Within HSE06 with independent particles, ZnAlSbTe in R3m (wavelength: 248) is found to have a linear absorption coefficient at a wavelength of 248 nm from HSE06 hybrid-functional bands of 141.95 per μm and an ε∞ (HSE06-IPA) of 8.19.
rhombohedral Sc₂CuAsSe₂ in R3m (wavelength: 248) was studied in HSE06 with independent particles, where its linear absorption coefficient at a wavelength of 248 nm from HSE06 hybrid-functional bands equals 94.23 per μm and its ε∞ (HSE06-IPA) equals 10.47.
cadmoselite (cadmium selenide) (wavelength: 248) was studied in HSE06 with independent particles, where its linear absorption coefficient at a wavelength of 248 nm from HSE06 hybrid-functional bands equals 62.44 per μm and its ε∞ (HSE06-IPA) equals 5.71. When CdSe (P63mc) is measured, the electronic permittivity is 6.2.